First-principles data

Crystal & Symmetry & Case & Functional & Result \\
\hline
Pt$_{3}$S$_{3}$SeTe$_{4}$Ti & Cm, No. 8 & +2.4% biaxial strain parallel to (100) & rev-vdW-DF2 & density of states within about 0.4 eV of the Fermi level 0.359 states/eV per atom; energy relative to the unstrained cell 9.501 meV/atom; mean in-plane stress, positive in tension 2.754 GPa \\
C$_{6}$Nb$_{2}$Si$_{3}$W & P3m1, No. 156 & - & HSE12s & density of states within about 0.4 eV of the Fermi level 0.216 states/eV per atom \\
Mo3ReS8 & No. 187 & - & TPSS & density of states within about 0.4 eV of the Fermi level 0.314 states/eV per atom \\
MoSe$_{6}$V$_{2}$ & P$\bar{1}$, No. 2 & ordered C2/m structure & HSEsol & density of states within about 0.4 eV of the Fermi level 0.231 states/eV per atom \\
NbSSe$_{7}$Sn$_{3}$ & P3m1, No. 156 & - & r2SCAN+D3(BJ) & density of states within about 0.4 eV of the Fermi level 0.207 states/eV per atom; shear modulus (Hill average) 22.41 GPa; Young's modulus (Hill average) 55.51 GPa; elastic constant C11 122.3 GPa; elastic constant C12 31.76 GPa; elastic constant C13 11.68 GPa \\
As$_{3}$Ba$_{5}$ & P6$_{3}$/mcm, No. 193 & +4.5% biaxial strain parallel to (0001) & LDA & density of states within about 0.4 eV of the Fermi level 0.475 states/eV per atom \\
cubic perovskite BaMoO$_{3}$ & Pm$\bar{3}$m, No. 221 & - & HSE & density of states within about 0.4 eV of the Fermi level 0.286 states/eV per atom \\
Ag$_{3}$Ba$_{2}$Sn$_{3}$SrY$_{3}$ & Imm2, No. 44 & - & r²SCAN & density of states within about 0.4 eV of the Fermi level 0.529 states/eV per atom \\